| compound | space group | system | method | remark | result |
|---|---|---|---|---|---|
| GeS | - | neutral S vacancy in a sheet, 32-atom cell, Ge-rich | r²SCAN | - | ΔE_f 2.07 eV |
| Ga4SnSb2Te | I-42m | arsenic incorporated on the tellurium sublattice (As_{Te}), 1 of 4 replaced | HSE06 | - | substitutional energy 0.58 eV |
| PtSeTe(010) | P21/m | slab thickness = 9.8 Å | rev-vdW-DF2 | doubtful | mean density of states in a window of roughly ±0.2 eV centred on E_F 0.407 states/eV per atom |
| Ni2Ge3O8(110) | C2/m | slab thickness = 9.8 Å | vdW-DF2 | - | maximum site-projected spin moment 1.614 Bohr magnetons |